DFT-HSE06 run on ordered Bi2Se0.5S0.5 [P-3m1], I on the Se site, substitution level 1/6 finished: DOS within ~0.4 eV of EF = 0.360 states/eV per atom
SevenNet-l3i5 (machine-learned potential) run on Fe2Co4PdPt5 [Cm] finished: ΔEf = 0.06 eV per atom